Computed values

formula	space group	theory	result
RhTa	P4/mmm, #123	r²SCAN, from the Fermi surface	mean plasma frequency 7.48 eV
ScZr3N4	Pm-3m	PBEsol	formation energy per atom -2.00 eV per atom